Simulation summary

Q: What does r2SCAN ΔSCF give for a Ti atom (bonded to 5 N at 1.93 to 2.12 Å; 2.4 Å from the defect's centre; 0.3 Å into the electrode from the electrode's outer plane) at an O vacancy (2.1 Å into the amorphous HfO2 from the electrode's outer plane) in a stack of amorphous HfO2 between TiN(001) electrodes with 5.2 more O per nm² (remark: atoms' shifts narrowly missed their lab check; one small model of the interface; the stack has a lower, rebuilt form)?
A: The Ti 2p3/2 binding energy relative to the Fermi level, calibrated to one measured line is 455.36 eV and the Ti 2p core-level shift (CLS) referenced to the mean binding energy within the electrode in the absence of the defect is 0.30 eV.

Q: What does PBEsol ΔSCF on r2SCAN+rVV10 geometries give for a surface Ti atom (bonded to 2 H and 8 Si, and to C of the adsorbate; level with the adsorbate-free surface's top heavy atom) beside reacted Sn(NMe2)4 (split into C2H6NSn (on Si and Ti), 2 × C2H6N (on Ti) and C2H6N (on Si)) on clean C54-TiSi₂(001) (areal coverage of 0.64 per square nanometer) (remark: its lab check passed, but had no case like this; the thin slab distorts; the surface is metastable, as it has a lower form; its calibration, in a metal, may not carry over; other products may be lower)?
A: The Ti 2p3/2 binding energy (referenced to the Fermi level, calibrated to one measured line) is 453.83 eV.

Task: estimate the RPBE ΔSCF on r2SCAN+rVV10 geometries result for a surface Ti atom (bonded to 5 N, and to F of the adsorbate; 0.1 Å above the adsorbate-free surface's top heavy atom; one of 4 alike) beside reacted SF6 (split into F2S (with no bond to the surface) and 4 × F (on Ti)) on TiN(100) (clean surface) (areal coverage of 0.86 per square nanometer) (remark: its lab check passed, but had no case like this; its calibration, in a metal, may not carry over; other products may be lower).
Answer: Ti 2p3/2 binding energy (referenced to the Fermi level, calibrated to one measured line) 455.58 eV

Task: estimate the RPBE ΔSCF on r2SCAN+rVV10 geometries result for a Ti atom (in ITi; bonded to I, and to 2 O and 2 Ru of the surface) of reacted TiI4 (split into ITi (on O and Ru) and 3 × I (on Ru)) on O-precovered Ru(0001) (0.25 ML, hcp sites, 2×2) (areal coverage of 0.99 per square nanometer) (remark: its lab check passed, but had no case like this; its calibration, in a metal, may not carry over; other products may be lower; less sure for a transition metal in a compound).
Answer: Ti 2p3/2 binding energy (referenced to the Fermi level, calibrated to one measured line) 454.74 eV